LDA on r2SCAN+rVV10 geometries run on slab model of the orthorhombic Pca21 HfO₂ (101) surface (free-standing, 8 cation layers), 1 adsorbed H₂O per face in a 36 Å² cell, negative face given 1 H⁺ taken from the positive face, polar direction c (remark: not checked against measurements; sensitive to the arrangement of H) finished: electron potential energy in vacuum outside the positive polar surface minus that outside the negative one = -0.21 eV
PBEsol on r2SCAN+rVV10 geometries run on slab model of the orthorhombic Pca21 Hf₀.₅Zr₀.₅O₂ (001) surface (free-standing, 12 cation layers), c-axis polarization, alternating hafnium and zirconium planes, uptake of 1 OH⁻ per 26 Å² on the positive face and as many H⁺ on the negative face (remark: not checked against measurements; sensitive to the arrangement of H) finished: electron potential energy in vacuum outside the positive polar surface minus that outside the negative one = 0.55 eV
r2SCAN on r2SCAN+rVV10 geometries run on a free-standing (101) film of 8 cation layers cut from polar orthorhombic (Pca21) ZrO2, polar axis c, with 2 × (OH⁻ added on the positive face and H⁺ added on the negative face) per 37 Å² cell (remark: not checked against measurements; it may have no barrier to the lower form; sensitive to the arrangement of H; only metastable) finished: electron potential energy in vacuum outside the positive polar surface minus that outside the negative one = 0.25 eV